DFT results

## amorphous In-Ga-Zn oxide (In:Ga:Zn = 2:1:3), O atom (neighbours Zn at 1.95 Å (which has 4 O), Zn at 1.96 Å (4 O), Zn at 1.96 Å (4 O), In at 2.39 Å (6 O)), defect-free, quenched sample 3, 1 eV broadening, energy scale calibrated to ZnO's measured peak
LAK with a full core hole on r2SCAN geometries results
remark: not checked against measurements; a learned potential made the glass
O K-edge σ_abs at peak 1 of 4: 0.89 Mb
oxygen K-edge photoabsorption cross section at peak 2 of 4: 0.92 Mb
O K-edge absorption cross section at the 3rd of 4 peaks: 0.85 Mb
O K-edge absorption cross section at the 4th of 4 peaks: 0.40 Mb

## In2O3 in the amorphous phase, O atom (neighbours In at 2.15 Å (which has 5 O), In at 2.22 Å (6 O), In at 2.23 Å (5 O), In at 2.33 Å (6 O)), defect-free quenched configuration #5, spectral broadening 1 eV, measured ZnO peak used as the energy calibration standard
r2SCAN with half a core hole results
remark: not checked against measurements; a learned potential made the glass
O K-edge σ_abs at peak 1 of 4: 1.39 Mb
oxygen K-edge photoabsorption cross section at peak 2 of 4: 1.01 Mb
O K-edge absorption cross section at the 3rd of 4 peaks: 0.78 Mb
O K-edge absorption cross section at the 4th of 4 peaks: 0.60 Mb